With r²SCAN+rVV10, we obtain for C18H33N3O5 in P1 an electron mass (at 11° from a) of 3.1 m_e, an electron mass (at 12° from b) of 20 m_e and an electron mass (normal to the ab plane) of 42 m_e.

Calculations on Ba2Ag2AsP in P-6m2 with r²SCAN+rVV10 yield an electron mass (in the ab plane) of 0.43 m_e and an electron mass (along c) of 1.2 m_e.

With DFT (r2SCAN), we obtain for strontium hafnium sulfide in P21/m, No. 11 an electron mass (along b) of 0.35 m_e, an electron mass (along a) of 0.72 m_e and an electron mass (normal to the ab plane) of 38 m_e.

Calculations on Na2Mg(PO4)F in Pbcn, No. 60 with DFT (r2SCAN) yield an electron mass (along a) of 0.49 m_e, an electron mass (along b) of 0.52 m_e and an electron mass (along c) of 0.55 m_e.

Calculations on BiAlGeO5 in C2/c, No. 15 with DFT (r2SCAN) yield an electron mass (along [101]) of 0.51 m_e and an electron mass (across that direction) of 1.7 m_e.

With r²SCAN+rVV10, we obtain for Rb3CeSc2Te6 in C2/m, No. 12 an electron mass (along b) of 0.89 m_e, an electron mass (at 5° from the normal to the bc plane) of 0.91 m_e and an electron mass (at 5° from c) of 1.2 m_e.

Calculations on CmTe2O5Br in I4/mmm with r²SCAN+rVV10 yield an electron mass (in the ab plane) of 0.59 m_e and an electron mass (along c) of 1.1 m_e.

Calculations on C15H20Cl2N2Ru in P-1 with r²SCAN+rVV10 yield an electron mass (at 6° from the normal to the bc plane) of 2.2 m_e and an electron mass (at 6° from b) of 8.8 m_e.

Calculations on Li4Dy3TmTe8 in R-3m, No. 166 with r²SCAN+rVV10 yield an electron mass (in the ab plane) of 0.38 m_e and an electron mass (along c) of 0.52 m_e.

With DFT (r2SCAN), we obtain for YNb3Se6 in P63/mcm an electron mass (in the ab plane) of 0.59 m_e and an electron mass (along c) of 0.39 m_e.

Calculations on C6H6AgBF4N4 in Pc with r²SCAN+rVV10 yield an electron mass (at 16° from [10−1]) of 1.0 m_e and an electron mass (at 31° from the normal to the ab plane) of 10 m_e.

Calculations on Cs7Fe2O8 in P21/c, No. 14 with r²SCAN+U yield an electron mass (along a) of 24 m_e.